crystal  symmetry  case  method  average volume per atom [Å³ per atom]
Ni$_{2}$ZrSiGe  I4mm, no. 107  (1+1) SL  SevenNet-l3i5 (machine-learned potential)  14.4